{"compound": "wurtzite gallium nitride", "space_group": "No. 186", "system": "strontium substitutional on gallium (Sr_Ga), charge 0, spin 1/2, about Cs symmetry, nucleus: Ga with 4 N at 1.93 to 1.95 Å, 4.61 Å from the atom with the most spin, mean of 2 alike", "method": "DD-PBE0 on HSE06 geometries", "nuclear quadrupole coupling constant (NQCC) of gallium-69 [MHz]": -5.02, "net spin within the atom's Voronoi cell [electrons]": 0.004}
{"compound": "H-covered InP(001)-2×2", "system": "neutral Cd atom on In's site, one H on each dimer, 1.39 nm² cell", "method": "r2SCAN+rVV10", "average bond length between Cd in the second atomic layer and its host neighbors [Å]": 2.62, "average Cd–host bond length in the fourth layer [Å]": 2.60, "average Cd–host bond length for Cd in the sixth atomic layer [Å]": 2.55, "mean length of the Cd atom's bonds to the host (in the eighth atomic layer) [Å]": 2.56, "mean length of the Cd atom's bonds to the host (in the tenth atomic layer) [Å]": 2.55}
{"compound": "non-crystalline In–Ga–Zn oxide with [In]:[Ga]:[Zn] = 1:4:1", "system": "O atom (bonded to 2 In and 1 Ga at 1.85 to 2.17 Å), no defects, quench #6", "method": "LAK on r2SCAN geometries", "remark": "such values missed their lab check; a learned potential made the glass", "NQCC C_Q for ¹⁷O [MHz]": 4.74}
{"compound": "CH₃CH(CH₃)CH₃* dissociating to CH₃CH(CH₂)CH₃* + H* on Al/Cu-terminated η2-CuAl(001) (b < c < a)", "method": "optB88-vdW//rev-vdW-DF2", "remark": "the same calculation in rev-vdW-DF2 missed its lab check", "activation energy (E_a) relative to the adsorbed reactant state [eV]": 1.47, "apparent activation barrier, referenced to the gas-phase reactant [eV]": 0.99}
{"compound": "*SiH₂Br → *SiH₂ + *Br on Mo₅Si₃(110) (Si-terminated)", "method": "RPBE//rev-vdW-DF2", "remark": "not checked against measurements", "reaction energy with each species adsorbed separately [eV]": -0.12}
{"compound": "Cu replacing Ga, plus added H, near the interface of an amorphous SiO₂ layer on amorphous InGaZnO₄", "system": "2.8 angstroms inside the InGaZnO₄ (amorphous) from interface 1", "method": "HSE06 hybrid DFT", "remark": "one site in one model; a metastable level; involves a charge at which the stack's own anions bond to each other; not checked against measurements", "thermodynamic transition level ε(+2/+1) relative to the valence band maximum of amorphous InGaZnO₄ [eV]": 1.24}
{"compound": "HZO (HfZrO₄)", "space_group": "No. 7", "system": "complex formed by a silicon substitutional on hafnium and a tungsten substitutional on hafnium (Si_Hf–W_Hf), ordered phase of the alloy, minimum-energy defect configuration at each q", "method": "HSE06 hybrid DFT", "remark": "the supercell may bias an open shell's anisotropy; not checked against measurements", "defect level E(+1/0) − E_v, hydrostatic strain with ΔV/V₀ = -1.5% [eV]": 3.922, "ε(+1/0) − E_VBM under [100] uniaxial stress at -1% strain [eV]": 3.853, "ε(+1/0) − E_VBM under [100] uniaxial stress at +1% strain [eV]": 3.906}
{"compound": "one Sr atom on suspended single-layer 1H-MoTe₂ with one O substituting for Te on the upper side", "method": "r2SCAN+rVV10", "remark": "this method missed its lab check", "binding energy at the most stable site, relative to the free atom (positive = bound) [eV]": 3.15, "energy of the transition state for crossing the sheet, with the free atom as zero [eV]": 0.56, "most favourable site energy per Sr atom relative to bulk Sr [eV]": -1.17, "E_f of the penetration transition state (μ_Sr = bulk Sr) [eV]": 2.54, "ΔE at the most stable site, relative to an adatom on the defect-free sheet [eV]": -1.73, "ΔE_TS for passing through the sheet (ref. adatom on pristine sheet) [eV]": 1.99}
{"compound": "Ti₂AlN", "space_group": "No. 194", "system": "chlorine diffusing interstitially, transport along [001], the axis of lowest mobility", "method": "r2SCAN + harmonic transition-state theory", "remark": "not checked against measurements; one saddle of the network is mostly a move of host atoms, with an assumed prefactor; most of the impurity would be trapped at vacancies, so a measured diffusivity would be lower", "log₁₀[D(100 °C)/(m² s⁻¹)]": -75.3, "log₁₀[D(400 °C)/(m² s⁻¹)]": -44.2, "log₁₀[D(800 °C)/(m² s⁻¹)]": -29.8, "apparent activation energy of the diffusion coefficient at 400 °C [eV]": 5.17, "log10 D_0 (D_0 in m²/s, T = 400 °C)": -5.5}
{"compound": "the reaction Ru(C2H5)Cp(CO)2* + O* → Ru(C2H4)Cp(CO)2* + OH* on Ru(0001) precovered with 7.5 O per nm²", "system": "1.59 nm² cell", "method": "harmonic transition-state theory on optB88-vdW//rev-vdW-DF2", "remark": "the same calculation in rev-vdW-DF2 missed its lab check on clean surfaces' barriers; an adsorbed state may be short-lived; may be too fast, as any rise to the separated fragments isn't counted", "common logarithm of the rate constant of the forward reaction in s⁻¹ per site, at 200 °C and unit coverages": -4.9, "common logarithm of the rate constant of the forward reaction in s⁻¹ per site, at 300 °C and unit coverages": -1.7, "common logarithm of the rate constant of the forward reaction in s⁻¹ per site, at 400 °C and unit coverages": 0.6}
{"compound": "titanium carbide (TiC)", "space_group": "No. 225", "system": "sulfur at an interstitial site (Sᵢ), lowest-energy site, S referenced to gas-phase S₂", "method": "r2SCAN+rVV10 on rescaled r2SCAN geometries", "remark": "not checked against measurements; the lowest interstitial has a host atom off its site, which may take a high barrier to reach; in the undisturbed crystal it would dissolve less, bind to vacancies much more strongly and perhaps move faster", "solution energy E_sol excluding zero-point energy [eV]": 2.34, "heat of solution with the ZPE correction calculated in r2SCAN [eV]": 2.39}
{"compound": "rutile germanium dioxide", "system": "zinc substitutional on germanium (Zn_Ge), total magnetization (μB): 1 for q = -1, 0 for q = -2", "method": "DD-r2SCAN", "mass-weighted displacement ΔQ between charge states -1 and -2 [amu^½ Å]": 0.97, "largest atomic displacement between the -1 and -2 charge states [Å]": 0.06}
{"compound": "O vacancy near the interface between amorphous HfO₂ and monolayer WS₂, HfO₂ on top", "system": "2.1 Å into the amorphous HfO2 from interface 1, total charge 0, reaction: the O vacancy + H2 → 2 H on its cations", "method": "r2SCAN+rVV10", "remark": "one path at one site in one model; only H's modes are counted, with one too many at the saddle; not checked against measurements", "ZPE correction to E_a,fwd with ordinary hydrogen (protium) [eV]": -0.060, "forward-barrier shift from zero-point motion with deuterium [eV]": -0.042, "zero-point energy correction to the reverse barrier for hydrogen [eV]": -0.004, "zero-point vibrational energy correction to the reverse activation barrier, deuterium isotope [eV]": -0.003, "ZPE(final state) − ZPE(initial state), H isotope [eV]": -0.056, "ΔZPE of reaction for D [eV]": -0.040}
{"compound": "the reaction Ta(CH3O)4(NH)* → Ta(CH3O)4* + NH* on N-terminated ε-TaN(10-11)", "method": "r2SCAN+rVV10//rev-vdW-DF2", "remark": "the same calculation in rev-vdW-DF2 missed its lab check", "activation energy (E_a) relative to the adsorbed reactant state [eV]": 0.36}
{"compound": "otherwise H-covered 2×1 surface of 3C-SiC(001)", "system": "reaction SiH3* → SiH2* + H* (decomposition of an adsorbed fragment; the group's H moves to a surface Si atom that is bonded to its site) at the two atoms of one dimer (Si-SiH3 and bare Si), 1.52 nm² supercell", "method": "RPBE//r2SCAN+rVV10", "remark": "r2SCAN+rVV10 missed its lab check on barriers", "energy barrier [eV]": 1.08, "backward reaction barrier [eV]": 1.00}
{"compound": "ZrSiO₄ in non-crystalline form", "system": "reaction Zr-O + NH3 → Zr-NH2 + H-O of one molecule with one Zr-O bond, representative scissile bond of 1.99 Å, attacked Zr center 6-fold coordinated by O, departing O 3-fold by Zr, angled 107° and 119° from that bond", "method": "transition-state theory on r2SCAN+rVV10", "remark": "not checked against measurements; a learned potential made the glass; other bonds change too; may be several orders of magnitude too high; the search is unsure in glasses with a metal; the attacked bond doesn't fully break; no tunnelling or back reaction", "lg k at 25 °C (rate constant k in s⁻¹, reactant molecule already beside the bond)": -14.5, "log10(r/s⁻¹) for the per-bond rate r at 25 °C and an equilibrium gas pressure of 1 bar": -27.2}
{"compound": "non-crystalline In–Ga–Zn oxide with [In]:[Ga]:[Zn] = 2:1:3", "system": "O atom (neighbours Ga at 1.81 Å (which has 4 O), Zn at 2.01 Å (4 O), Zn at 2.09 Å (4 O), Zn at 2.13 Å (5 O)), pristine, quenched model 5, 1 eV broadening, energies calibrated against the measured ZnO peak", "method": "r2SCAN with a full core hole", "remark": "such values missed their lab check; a learned potential made the glass", "onset energy of the oxygen K-edge NEXAFS spectrum at the 0.25 Mb level [eV]": 532.12, "O K-edge XAS intensity-weighted average energy (IWAE, 528–548 eV) [eV]": 538.45, "O K-edge NEXAFS peak position (1st of 3) [eV]": 534.2, "E_peak (O K-edge XAS, 2nd of 3 peaks) [eV]": 536.0, "oxygen K-edge NEXAFS peak position (3rd peak out of 3) [eV]": 538.0}
{"compound": "the reaction NO* → N* + O* on Si-terminated HfSi(210) (axes b < c < a)", "method": "harmonic transition-state theory on rev-vdW-DF2", "remark": "this method missed its lab check on barriers", "log10(k_f/s⁻¹) at 200 °C": 8.2, "log10(k_f/s⁻¹) at 300 °C": 9.1, "log10(k_f/s⁻¹) at 400 °C": 9.8, "log10(k_rev/s⁻¹) at 300 °C, per site at unit coverages": -18.2}
{"compound": "c(4×4)β reconstruction of clean AlAs(001)", "system": "neutral Si atom on Al's site, 1.28 nm² supercell", "method": "HSE06-D3(BJ)//r2SCAN+rVV10", "remark": "r2SCAN+rVV10 missed its lab check", "layer-9-to-layer-3 segregation energy, counting atomic layers (negative means favourable) [eV]": -1.01, "fifth-layer segregation energy relative to the ninth atomic layer (negative if favorable) [eV]": -0.42, "energy change on moving the solute from the ninth to the seventh atomic layer (negative if favourable) [eV]": -0.21}
{"compound": "rock-salt MgO:(Li,F) with 2 Li_Mg and 2 F_O in 16 formula units", "system": "lowest arrangement found, stress-free, space group Fmmm, pseudocubic axes a ≤ b ≤ c", "method": "DFT (PBEsol)", "remark": "the same calculation in r2SCAN+rVV10 missed its lab check", "soft-mode frequency along the a axis [cm^-1]": 276, "ω_soft (E ∥ b) [cm^-1]": 401, "frequency of the c-polarised soft phonon [cm^-1]": 401, "Δε_soft/ε_ion along a": 0.28, "relative contribution of the soft mode to the lattice dielectric constant along b": 0.21, "ratio of the soft-mode dielectric strength to the ionic permittivity along c": 0.21}
{"compound": "oxygen vacancy near the Al₂O₃/GaN(0001) interface", "system": "1.1 Å into the amorphous Al2O3 from interface 2, the N face, (000-1), of GaN against Al2O3, total charge +2, reaction: among the atoms of H in the O vacancy + H on a nearby anion, a step that breaks N-H, Al-H, Al-O, Al-H and Al-O and forms N-Al, Al-H, Al-H and O-H", "method": "HISS + transition-state theory with a kT/h prefactor", "remark": "one path at one site in one model; a more direct path may be much lower; not checked against measurements", "order of magnitude, log10(k/s⁻¹), of the forward rate with zero-point vibrational energy correction at 125 °C": -4.6, "order of magnitude, log10(k/s⁻¹), of the forward rate with zero-point vibrational energy correction at 400 °C": 2.8, "zero-point-corrected log10 of the reverse reaction rate in s⁻¹ at 125 °C": -6.1, "zero-point-corrected log10 of the reverse reaction rate in s⁻¹ at 400 °C": 1.9}
{"compound": "amorphous SiO₂ with a surface OH density of 4.1 nm⁻²", "system": "O atom (in C2H7O3Si; bonded to C and Si) of the adsorbed product of the step O-Si(OMe)3* + H2O → O-Si(OH)(OMe)2* + MeOH (earlier: Si(OMe)4 binds at O-H and loses OMe as MeOH), surface coverage 0.69 nm⁻²", "method": "PBEsol ΔSCF on r2SCAN+rVV10 geometries", "remark": "not checked against measurements; one small patch, and a learned potential made the glass; the surface is metastable, as it has a lower form; the product may have lower forms", "core-level O 1s binding-energy shift (relative to O bonded to C and Si in gaseous Si(OMe)4) [eV]": -0.02}
{"compound": "low-density a-InGaZnO₄ model with ρ = 5.53 g·cm⁻³", "system": "Zn atom (neighbours O at 1.91, 1.96, 1.98 and 2.18 Å; nearest metal Ga at 2.78 Å; 3.26 Å from the defect) at an O vacancy (charge +2; the missing O was bonded to 1 In, 1 Ga and 2 Zn; nearest metals Zn at 1.5 Å, Ga at 2.3 Å, In at 2.4 Å, Ga at 3.2 Å and Zn at 3.3 Å)", "method": "LAK on r2SCAN geometries", "remark": "such values missed their lab check; a learned potential made the glass", "⁶⁷Zn quadrupolar coupling constant C_Q [MHz]": 26.0, "EFG asymmetry parameter η": 0.23}
{"compound": "the gas-phase protolysis Ta(CH3)3Cl2 + N2H4 → Ta(NH2NH)(CH3)3Cl + HCl", "method": "PW6B95-D3(BJ)//ωB97X-D3(BJ)", "remark": "the same calculation in ωB97M-V missed its lab check on activation energies; one step's saddle wasn't found in DFT", "enthalpy change at 298 K from the separated reactants to the singlet activated complex of step 2 of 2 [kJ/mol]": -2.0}
{"compound": "β-Si₃N₄(0001) surface terminated with 6.0 NH₂ and 6.0 NH per nm²", "system": "band of the wag of NH2 bonded to Hf and N (mixed with the N-N stretch of NH2 bonded to Hf and N; one mode per cell) at the reacting site after the step N-HfCl3* + N2H4 → N-HfCl2(NHNH2)* + HCl (earlier: HfCl4 binds at N-H and loses Cl as HCl), 1.5 nm² surface cell", "method": "rev-vdW-DF2", "remark": "not checked against measurements; the product may have lower forms", "IR intensity per cell with the field normal to the surface [km/mol]": 14}
{"compound": "hafnium carbide (HfC)", "space_group": "No. 225", "system": "(111)-oriented surface, one face of a slab cut with steps, 16.1 Å thick, lateral cell 6.56 by 6.56 Å, included angle 60°, Hf lying 1.81 Å under that face's outermost atom", "method": "r2SCAN meta-GGA", "remark": "r2SCAN probably overstates the clean faces' magnetism; may depend on the slab's thickness", "q_Bader [e]": 1.70, "d_min(Hf-C) [Å]": 2.168, "local magnetic moment [μ_B]": 0.26}
{"compound": "gaseous GaMe(OH)", "system": "name: hydroxo(methyl)gallium", "method": "G0W0@ωB97X-D3(BJ)//ωB97X-D3(BJ)", "remark": "not checked against measurements", "E_B of occupied level 1 (numbered from the HOMO, degenerate levels grouped) [eV]": 7.8, "E_B of occupied level 2 (numbered from the HOMO, degenerate levels grouped) [eV]": 10.9, "E_B of occupied level 3 (numbered from the HOMO, degenerate levels grouped) [eV]": 11.4, "E_B of occupied level 4 (numbered from the HOMO, degenerate levels grouped) [eV]": 11.6, "E_B of occupied level 5 (numbered from the HOMO, degenerate levels grouped) [eV]": 12.6, "E_B of occupied level 6 (numbered from the HOMO, degenerate levels grouped) [eV]": 13.3}
{"compound": "a-Ga-Zn-O (cation ratio Ga:Zn = 5:1)", "system": "O atom (bonded to 3 Ga; 3.00 Å from the defect) at an O vacancy holding one H (charge +1; as H on metal; the missing O was bonded to 3 Ga; nearest metals Ga at 1.7 Å, Ga at 1.8 Å, Ga at 2.6 Å, Ga at 3.3 Å and Ga at 3.4 Å)", "method": "LAK on r2SCAN geometries", "remark": "such values missed their lab check; a learned potential made the glass; includes a lasting rearrangement of the glass", "NQCC C_Q for ¹⁷O [MHz]": -2.37}
{"compound": "an O vacancy with added 2 H near the interface of monoclinic HfO2(001) on amorphous SiO2", "system": "2.0 Å into the amorphous SiO2 from interface 1", "method": "HSE06 hybrid DFT", "remark": "one site in one model; the passivant doesn't stay bonded at the defect", "net magnetic moment (spin only) in charge state +4 [μ_B]": 0.00}
{"compound": "*AlHI → *AlI + *H on NiAl(100) (Al-terminated)", "method": "rev-vdW-DF2", "remark": "this method missed its lab check", "activation energy (E_a) relative to the adsorbed reactant state [eV]": 0.35}
{"compound": "SrTiO₃ in non-crystalline form", "system": "reaction Sr-O + NH3 → Sr-NH2 + H-O of one molecule with one Sr-O bond, at one 2.79 Å bond picked as typical, with the attacked Sr bonded to 8 O, and the leaving O to 3 Ti and 2 Sr at angles of 75°, 83°, 88° and 161° to the bond, in the product", "method": "r2SCAN+rVV10", "remark": "a learned potential made the glass; other bonds change too; the attacked bond doesn't fully break", "interatomic distance from the attacked Sr center to the leaving-group O [Å]": 2.91, "Sr–N_mol distance at the attacked Sr [Å]": 3.08, "distance between the attacking molecule's nitrogen and the transferring hydrogen [Å]": 3.72, "distance between the leaving O and the transferred H [Å]": 1.00}
{"compound": "adsorbate-free Ir(111)", "system": "surface Ir atom (bonded to H and 9 Ir; level with the adsorbate-free surface's top heavy atom; one of 2 alike) beside the adsorbed product of the step C5H5* → C5H4* + H* (earlier: Cp is adsorbed alone), surface coverage 0.98 nm⁻²", "method": "r2SCAN on r2SCAN+rVV10 geometries", "remark": "the product may have lower forms", "ground-state QTAIM charge of Ir [e]": -0.03, "final-state partial charge on Ir from Bader analysis, including the charge of the core hole [e]": -0.19, "initial-state Ir 4f7/2 CLS range over like atoms (max − min) [eV]": 0.07}